First-principles data

At the r²SCAN+SOC level, holes in KMgP [P4/nmm] shows a Seebeck coefficient S at T = 900 K and doping concentration 1e+18 cm⁻³ of 789 uV/K, a Seebeck coefficient S at T = 900 K and doping concentration 1e+19 cm⁻³ of 591 uV/K, a Seebeck coefficient S at T = 900 K and doping concentration 1e+20 cm⁻³ of 394 uV/K and a Seebeck coefficient S at T = 900 K and doping concentration 1e+21 cm⁻³ of 203 uV/K.

At the r²SCAN+SOC level, holes in Ba3Y4O9 [R32] shows a Seebeck coefficient S at T = 900 K and doping concentration 1e+18 cm⁻³ of 860 uV/K, a Seebeck coefficient S at T = 900 K and doping concentration 1e+19 cm⁻³ of 662 uV/K, a Seebeck coefficient S at T = 900 K and doping concentration 1e+20 cm⁻³ of 464 uV/K and a Seebeck coefficient S at T = 900 K and doping concentration 1e+21 cm⁻³ of 268 uV/K.

At the r²SCAN+SOC level, negative charge carriers (e⁻) in KLaSi(CN2)4 [P21212] shows a Seebeck coefficient S at T = 900 K and doping concentration 1e+18 cm⁻³ of -798 uV/K, a Seebeck coefficient S at T = 900 K and doping concentration 1e+19 cm⁻³ of -600 uV/K, a Seebeck coefficient S at T = 900 K and doping concentration 1e+20 cm⁻³ of -401 uV/K and a Seebeck coefficient S at T = 900 K and doping concentration 1e+21 cm⁻³ of -201 uV/K.

At the HSE06+SOC level, negative charge carriers (e⁻) in CdZnSi2P4 [I-4] shows a Seebeck coefficient S at T = 900 K and doping concentration 1e+18 cm⁻³ of -628 uV/K, a Seebeck coefficient S at T = 900 K and doping concentration 1e+19 cm⁻³ of -431 uV/K, a Seebeck coefficient S at T = 900 K and doping concentration 1e+20 cm⁻³ of -247 uV/K and a Seebeck coefficient S at T = 900 K and doping concentration 1e+21 cm⁻³ of -104 uV/K.

At the HSE06+SOC level, holes in the valence band of MgCd4S5 [R3m] shows a Seebeck coefficient S at T = 900 K and doping concentration 1e+18 cm⁻³ of 711 uV/K, a Seebeck coefficient S at T = 900 K and doping concentration 1e+19 cm⁻³ of 513 uV/K, a Seebeck coefficient S at T = 900 K and doping concentration 1e+20 cm⁻³ of 319 uV/K and a Seebeck coefficient S at T = 900 K and doping concentration 1e+21 cm⁻³ of 153 uV/K.

At the r²SCAN+SOC level, holes in the valence band of BaMg(SeO4)2 [R-3] (remark: The holes are so heavy that they may hop rather than move in bands, which the calculation assumes) shows a Seebeck coefficient S at T = 900 K and doping concentration 1e+18 cm⁻³ of 890 uV/K, a Seebeck coefficient S at T = 900 K and doping concentration 1e+19 cm⁻³ of 691 uV/K, a Seebeck coefficient S at T = 900 K and doping concentration 1e+20 cm⁻³ of 493 uV/K and a Seebeck coefficient S at T = 900 K and doping concentration 1e+21 cm⁻³ of 296 uV/K.

According to HSE06+SOC, holes in the valence band of InI [Cmcm] has a Seebeck coefficient S at T = 900 K and doping concentration 1e+18 cm⁻³ of 581 uV/K, a Seebeck coefficient S at T = 900 K and doping concentration 1e+19 cm⁻³ of 385 uV/K, a Seebeck coefficient S at T = 900 K and doping concentration 1e+20 cm⁻³ of 202 uV/K and a Seebeck coefficient S at T = 900 K and doping concentration 1e+21 cm⁻³ of 71 uV/K.

At the r²SCAN+SOC level, holes in the valence band of CdSO4 [Cmcm] shows a Seebeck coefficient S at T = 900 K and doping concentration 1e+18 cm⁻³ of 787 uV/K, a Seebeck coefficient S at T = 900 K and doping concentration 1e+19 cm⁻³ of 588 uV/K, a Seebeck coefficient S at T = 900 K and doping concentration 1e+20 cm⁻³ of 392 uV/K and a Seebeck coefficient S at T = 900 K and doping concentration 1e+21 cm⁻³ of 207 uV/K.

At the HSE06+SOC level, holes in the valence band of tetragonal Rb2TeBr6 shows a Seebeck coefficient S at T = 900 K and doping concentration 1e+18 cm⁻³ of 748 uV/K, a Seebeck coefficient S at T = 900 K and doping concentration 1e+19 cm⁻³ of 550 uV/K, a Seebeck coefficient S at T = 900 K and doping concentration 1e+20 cm⁻³ of 351 uV/K and a Seebeck coefficient S at T = 900 K and doping concentration 1e+21 cm⁻³ of 145 uV/K.

According to r²SCAN+SOC, negative charge carriers (e⁻) in BaSrTiO4 [I4mm] has a Seebeck coefficient S at T = 900 K and doping concentration 1e+18 cm⁻³ of -640 uV/K, a Seebeck coefficient S at T = 900 K and doping concentration 1e+19 cm⁻³ of -442 uV/K, a Seebeck coefficient S at T = 900 K and doping concentration 1e+20 cm⁻³ of -244 uV/K and a Seebeck coefficient S at T = 900 K and doping concentration 1e+21 cm⁻³ of -65 uV/K.

At the r²SCAN+SOC level, holes in the valence band of In5As3Se3 [Pmm2] (remark: The undoped crystal's own electrons and holes change the coefficient by 10 μV/K or more up to 10¹⁹ per cm³ at 600 K and up to 10¹⁹ at 900 K, and the second set's often at heavier doping and lower temperature too. Those values, of which some even have their sign reversed, hang on the gap, and on giving electrons and holes the same relaxation time. r2SCAN usually makes a gap too narrow. HSE06 gives these bands a gap of 0.85 eV) shows a Seebeck coefficient S at T = 900 K and doping concentration 1e+18 cm⁻³ of -190 uV/K, a Seebeck coefficient S at T = 900 K and doping concentration 1e+19 cm⁻³ of 161 uV/K, a Seebeck coefficient S at T = 900 K and doping concentration 1e+20 cm⁻³ of 261 uV/K and a Seebeck coefficient S at T = 900 K and doping concentration 1e+21 cm⁻³ of 96 uV/K.

According to HSE06+SOC, holes in the valence band of Ag2HgSnTe2S2 [C2] has a Seebeck coefficient S at T = 900 K and doping concentration 1e+18 cm⁻³ of 26 uV/K, a Seebeck coefficient S at T = 900 K and doping concentration 1e+19 cm⁻³ of 453 uV/K, a Seebeck coefficient S at T = 900 K and doping concentration 1e+20 cm⁻³ of 290 uV/K and a Seebeck coefficient S at T = 900 K and doping concentration 1e+21 cm⁻³ of 137 uV/K.

According to r²SCAN+SOC, negative charge carriers (e⁻) in Hg4TeS3 [Pmn21] (remark: The undoped crystal's own electrons and holes change the coefficient by 10 μV/K or more up to 10¹⁸ per cm³ at 300 K, up to 10¹⁹ at 600 K and up to 10¹⁹ at 900 K, and the second set's often at heavier doping and lower temperature too. Those values hang on the gap, and on giving electrons and holes the same relaxation time. r2SCAN usually makes a gap too narrow) has a Seebeck coefficient S at T = 900 K and doping concentration 1e+18 cm⁻³ of -69 uV/K and a Seebeck coefficient S at T = 900 K and doping concentration 1e+19 cm⁻³ of -81 uV/K.

According to r²SCAN+SOC, negative charge carriers (e⁻) in LaSbO4 [P21/c] has a Seebeck coefficient S at T = 900 K and doping concentration 1e+18 cm⁻³ of -560 uV/K, a Seebeck coefficient S at T = 900 K and doping concentration 1e+19 cm⁻³ of -363 uV/K, a Seebeck coefficient S at T = 900 K and doping concentration 1e+20 cm⁻³ of -177 uV/K and a Seebeck coefficient S at T = 900 K and doping concentration 1e+21 cm⁻³ of -49 uV/K.

According to r²SCAN+SOC, holes in the valence band of Sr3SiO5 [P4/ncc] has a Seebeck coefficient S at T = 900 K and doping concentration 1e+18 cm⁻³ of 868 uV/K, a Seebeck coefficient S at T = 900 K and doping concentration 1e+19 cm⁻³ of 670 uV/K, a Seebeck coefficient S at T = 900 K and doping concentration 1e+20 cm⁻³ of 471 uV/K and a Seebeck coefficient S at T = 900 K and doping concentration 1e+21 cm⁻³ of 272 uV/K.

At the HSE06+SOC level, negative charge carriers (e⁻) in SrS3 [Aea2] shows a Seebeck coefficient S at T = 900 K and doping concentration 1e+18 cm⁻³ of -731 uV/K, a Seebeck coefficient S at T = 900 K and doping concentration 1e+19 cm⁻³ of -532 uV/K, a Seebeck coefficient S at T = 900 K and doping concentration 1e+20 cm⁻³ of -336 uV/K and a Seebeck coefficient S at T = 900 K and doping concentration 1e+21 cm⁻³ of -154 uV/K.